{"formula": "ordered BaTa2.5Nb1.5O6", "sg": "Fmmm", "xc": "MN12-L", "density of states N(E) averaged over approximately EF ± 0.4 eV [states/eV per atom]": 0.204}
{"formula": "Ti6MoCu intermetallic", "sg": "I4/mmm", "case": "point defect v_Cu (q = 0), calculated in a cell of 32 atoms", "xc": "vdW-DF-cx", "density of states N(E) averaged over approximately EF ± 0.4 eV [states/eV per atom]": 1.291}
{"formula": "hafnium tantalum niobium carbide (HfTa2Nb2C5)", "sg": "R-3m", "case": "point defect v_Hf (q = 0), calculated in a cell of 40 atoms", "xc": "OFR2", "density of states N(E) averaged over approximately EF ± 0.4 eV [states/eV per atom]": 0.319}
{"formula": "CaPb3Cu4As4F4", "sg": "I4mm", "xc": "r2SCAN+SOC", "density of states N(E) averaged over approximately EF ± 0.4 eV [states/eV per atom]": 0.349}
{"formula": "Au3Cu intermetallic", "sg": "Pm-3m", "case": "point defect Fe_Cu, 1 out of 8", "xc": "PBEsol", "density of states N(E) averaged over approximately EF ± 0.4 eV [states/eV per atom]": 0.398, "DOS spin polarization near EF [%]": -25.20, "total magnetization of the cell [μB]": 3.143, "largest atomic spin magnetic moment [μB]": 3.143}
{"formula": "yttrium ruthenium gallium boride (YRu2Ga2B)", "sg": "P4/mmm", "xc": "HISS", "density of states N(E) averaged over approximately EF ± 0.4 eV [states/eV per atom]": 0.234}
{"formula": "Ta3Ru intermetallic", "sg": "Pm-3n", "case": "point defect Pd_Ru, 1 out of 8", "xc": "AM05", "density of states N(E) averaged over approximately EF ± 0.4 eV [states/eV per atom]": 0.629}
{"formula": "Pt3TeS3Se2", "sg": "P3m1", "case": "point defect Sb_S (site 1 of 3), 1 out of 12", "xc": "r2SCAN+rVV10+SOC", "density of states N(E) averaged over approximately EF ± 0.4 eV [states/eV per atom]": 0.204}
{"formula": "magnesium lanthanum palladium arsenide (MgLa2Pd3As4)", "sg": "P-4m2", "case": "point defect v_La (q = 0), calculated in a cell of 40 atoms", "xc": "optB88-vdW", "density of states N(E) averaged over approximately EF ± 0.4 eV [states/eV per atom]": 0.362}
{"formula": "Ag2Zn3Al2", "sg": "C2/m", "case": "neutral Zn vacancy (next to 4 Ag, 3 Al and 5 Zn), 28-atom cell", "xc": "SOGGA", "density of states N(E) averaged over approximately EF ± 0.4 eV [states/eV per atom]": 0.324}
{"formula": "ordered Ta0.375Nb0.625", "sg": "Im-3m", "xc": "r2SCAN", "density of states N(E) averaged over approximately EF ± 0.4 eV [states/eV per atom]": 1.355}
{"formula": "Y2CuSe", "sg": "R-3m", "case": "Hf substituting for Y, 1 in 14", "xc": "HSE06", "density of states N(E) averaged over approximately EF ± 0.4 eV [states/eV per atom]": 0.534}
{"formula": "ordered NbMoS3.5Se0.5", "sg": "P3m1", "case": "point defect As_S (site 1 of 7), 1 out of 21", "xc": "HSE06+D3(BJ)", "density of states N(E) averaged over approximately EF ± 0.4 eV [states/eV per atom]": 0.284}
{"formula": "BaAuSn", "sg": "Imm2", "case": "neutral Au vacancy, 24-atom cell", "xc": "HSE06", "density of states N(E) averaged over approximately EF ± 0.4 eV [states/eV per atom]": 0.214}
{"formula": "MnFeSn4", "sg": "I422", "case": "Cd substituting for Mn, 1 in 4", "xc": "r2SCAN+rVV10", "density of states N(E) averaged over approximately EF ± 0.4 eV [states/eV per atom]": 0.511, "DOS spin polarization near EF [%]": -17.55, "total magnetization of the cell [μB]": 18.27, "largest atomic spin magnetic moment [μB]": 3.597}
{"formula": "manganese ruthenium arsenide (MnRu2As)", "sg": "Fm-3m", "xc": "LDA", "density of states N(E) averaged over approximately EF ± 0.4 eV [states/eV per atom]": 0.692, "DOS spin polarization near EF [%]": 55.32, "largest atomic spin magnetic moment [μB]": 3.157}
{"formula": "strontium platinum gallium silicide (Sr2Pt4Ga3Si)", "sg": "C222", "case": "point defect Ge_Ga (4-fold site), 1 out of 9", "xc": "PBEsol", "density of states N(E) averaged over approximately EF ± 0.4 eV [states/eV per atom]": 0.439}
{"formula": "Ti2InN MAX phase", "case": "point defect As_In, 25% As substitution", "xc": "r2SCAN", "density of states N(E) averaged over approximately EF ± 0.4 eV [states/eV per atom]": 0.517}
{"formula": "ordered VCl1.5Br1.5", "sg": "P-62m", "case": "point defect Ti_V, 25% Ti substitution", "xc": "r2SCAN+D3(BJ)", "density of states N(E) averaged over approximately EF ± 0.4 eV [states/eV per atom]": 0.398, "DOS spin polarization near EF [%]": 98.11, "total magnetization of the cell [μB]": 6.998, "largest atomic spin magnetic moment [μB]": 2.127}
{"formula": "Mg2VRh5B2", "sg": "P4/mbm", "xc": "MS1", "density of states N(E) averaged over approximately EF ± 0.4 eV [states/eV per atom]": 0.308, "DOS spin polarization near EF [%]": 32.99, "largest atomic spin magnetic moment [μB]": 0.638}
{"formula": "Sr2Mg5In3 intermetallic", "sg": "C222", "xc": "PBEsol", "density of states N(E) averaged over approximately EF ± 0.4 eV [states/eV per atom]": 0.463}
{"formula": "YbPt3 intermetallic", "sg": "Pm-3m", "xc": "LDA", "density of states N(E) averaged over approximately EF ± 0.4 eV [states/eV per atom]": 0.736}
{"formula": "AuCu3Zn4 intermetallic", "sg": "P4/mmm", "case": "point defect In_Zn, 1 out of 16", "xc": "PBEsol", "density of states N(E) averaged over approximately EF ± 0.4 eV [states/eV per atom]": 0.250}
{"formula": "Ti3TaCoAl5 intermetallic", "sg": "P4mm", "xc": "r2SCAN+SOC", "density of states N(E) averaged over approximately EF ± 0.4 eV [states/eV per atom]": 0.655}